Calculated properties

* unsupported 8-cation-layer (101) slab cleaved from ferroelectric o-Hf₀.₅Zr₀.₅O₂ (Pca21), polar axis: c, ordering: alternate Hf/Zr planes, surface substitution: O → 2 F, count on each face: 1 per 37 Å² cell: HSE06 on r2SCAN+rVV10 geometries (remark: not checked against measurements; it may have no barrier to the lower form; only metastable; the k-mesh can miss a band edge) electron affinity from the bulk CBM at the positive polar surface 2.61 eV, E_vac − E_CBM(bulk) at the negative polar face 4.60 eV
* freestanding (111)-oriented monoclinic HfO₂ (P21/c) thin film with a thickness of 5 cation layers, 1 × 3 O removed and 1 × 2 N added per 49 Å² of each surface: one-shot HSE06 on r2SCAN+rVV10 orbitals and geometries (remark: not checked against measurements; the k-mesh can miss a band edge) average bulk-based EA of the two surfaces 1.63 eV